Simulation summary

| compound | symmetry | case | functional | result |
|---|---|---|---|---|
| Y2MnNi4As3 | P-4m2 | on the lattice of Y2MnNi4P3 | LDA | total magnetic moment per atom 0.29 μ_B/atom |
| InMnF$_6$ | R-3m | - | optPBE-vdW | DOS near E$_F$ (about ±0.2 eV) 0.194 states/eV per atom; degree of spin polarisation around E$_F$ -6.82 %; maximum site-projected spin moment 2.545 μ_B |
| Co$_4$LaCaAs$_4$ | P4/mmm | - | SevenNet-0 (machine-learned potential) | V/N 17.0 Å³ per atom |
| HfAlS2 | R-3m | - | MACE-MPA-0 (machine-learned potential) | G$_{Hill}$ 36.53 GPa; VRH-averaged elastic modulus E 84.33 GPa; elastic constant C$_{11}$ 119.6 GPa; elastic constant C$_{12}$ 35.72 GPa; elastic constant C$_{13}$ -17.98 GPa; elastic constant C$_{33}$ 130.9 GPa |